Q: What does DFT (r2SCAN) give for the InAl₂As₃(010) surface in No. 9?
A: The ionization potential (IP) is 5.4 eV.

Q: What does r²SCAN+rVV10 give for the Cd₂ZnSe₃(010) surface in No. 9?
A: The ionization potential (IP) is 6.0 eV.

Q: What does r²SCAN+D4 give for the monoclinic germanium arsenide(201̄) surface?
A: The ionization potential (IP) is 5.2 eV.

Task: estimate the r²SCAN+rVV10 result for the AlTeI(010) surface in No. 62.
Answer: ionization potential (IP) 6.2 eV

Task: estimate the DFT (r2SCAN) result for the (001) surface of Bi4MgO8 in P-1.
Answer: ionization potential (IP) 4.8 eV

Q: What does DFT (r2SCAN) give for the La₂SnO₅(013) surface in No. 62?
A: The ionization potential (IP) is 5.4 eV.

Task: estimate the DFT (r2SCAN) result for the (101̄0) surface plane of Mn₂Os(CN)₆ (manganese hexacyanoosmate(II)) in No. 162.
Answer: ionization potential (IP) 6.2 eV

Task: estimate the r²SCAN+rVV10 result for the Cs₂SnSe₃(111̄) surface in No. 12.
Answer: ionization potential (IP) 4.6 eV

Q: What does DFT (r2SCAN) give for the ordered ZnTe₀.₅S₀.₅(010) surface in No. 8?
A: The ionization potential (IP) is 5.8 eV.

Task: estimate the DFT (r2SCAN) result for the Ag₂SiS₃(001) surface in No. 14.
Answer: ionization potential (IP) 5.7 eV

Task: estimate the DFT (r2SCAN) result for the LuGaN₂(100) surface in No. 33.
Answer: ionization potential (IP) 4.0 eV

Task: estimate the DFT (r2SCAN) result for the (11-20) surface of Cd4ZnS5 in R3m.
Answer: ionization potential (IP) 6.2 eV

Task: estimate the r²SCAN+rVV10 result for the (001) surface of Rb2UO4 in I4/mmm.
Answer: ionization potential (IP) 3.8 eV

Q: What does DFT (r2SCAN) give for the Au₅GeO₄(102̄) surface in No. 14?
A: The ionization potential (IP) is 5.9 eV.

Q: What does DFT (r2SCAN) give for the (210) surface of PbPtS in P213?
A: The ionization potential (IP) is 4.6 eV.

Task: estimate the r²SCAN+rVV10 result for the (010) surface of In5P3Te3 in Pc.
Answer: ionization potential (IP) 5.1 eV

Task: estimate the r²SCAN+rVV10 result for the (010) surface of MgCd3Se4 in Pmn21.
Answer: ionization potential (IP) 6.2 eV

Task: estimate the DFT (r2SCAN) result for the (001) surface plane of BaTi₄O₉ (barium tetratitanate) in No. 59.
Answer: ionization potential (IP) 7.4 eV

Q: What does DFT (r2SCAN) give for the (101̄4) surface plane of NaInO₂ (sodium indate) in No. 166?
A: The ionization potential (IP) is 5.3 eV.

Task: estimate the DFT (r2SCAN) result for the Mg₂CdSe₃(010) surface in No. 9.
Answer: ionization potential (IP) 6.4 eV

Task: estimate the DFT (r2SCAN) result for the AgCdInPo₃(010) surface in No. 8.
Answer: ionization potential (IP) 4.9 eV

Task: estimate the r²SCAN+rVV10 result for the KLuZnTe₃(010) surface in No. 63.
Answer: ionization potential (IP) 3.4 eV

Q: What does DFT (r2SCAN) give for the (100) surface of Ba2HfTiO6 in Fm-3m?
A: The ionization potential (IP) is 4.0 eV.

Q: What does DFT (r2SCAN) give for the Zn₂Ga₂O₅(112̄0) surface in No. 160?
A: The ionization potential (IP) is 6.3 eV.